When hexagonal NbBr$_3$ (P6$_3$/mcm) is calculated with r²SCAN+rVV10, the theoretical direct band gap is 0.46 eV.

We ran r²SCAN on monoclinic ordered K$_{2.5}$Na$_{2.5}$GaO$_4$ (P2$_1$) and found that its theoretical direct band gap is 2.96 eV.

When monoclinic OsPS (P2$_1$/c) is calculated with HSE06, the theoretical direct band gap is 2.49 eV.

When monoclinic HgZrAs$_2$O$_8$ (C2/m) is calculated with r²SCAN, the theoretical direct band gap is 3.70 eV.

When cubic Cs$_2$SiI$_6$ (Fm$\bar{3}$m) is calculated with HSE06, the theoretical direct band gap is 0.81 eV.

We ran HSE06+D3 on monoclinic ZrTe$_3$Cl$_6$ (P2) and found that its theoretical direct band gap is 2.17 eV, its density is 3.96 g/cc and its energy above the convex hull of competing phases is 51 meV atom⁻¹.

We ran r²SCAN on monoclinic Rb$_3$GeO$_3$ (C2/m) and found that its theoretical direct band gap is 3.19 eV.

When cubic Hf$_2$PbBaO$_6$ (Fm$\bar{3}$m) is calculated with HSE06, the theoretical direct band gap is 4.49 eV, the density is 9.24 g/cc and the energy above the convex hull of competing phases is 39 meV atom⁻¹.

When monoclinic Zr$_2$NaN$_3$ (C2/m) is calculated with r²SCAN, the theoretical direct band gap is 1.22 eV.

When orthorhombic MgCuYS$_3$ (Cmcm) is calculated with HSE06, the theoretical direct band gap is 2.26 eV.

We ran HSE06 on Na2TiO3 (P21/c) and found that its theoretical direct band gap is 5.42 eV.

When trigonal ScHgAgI$_6$ (P312) is calculated with HSE06, the theoretical direct band gap is 1.82 eV.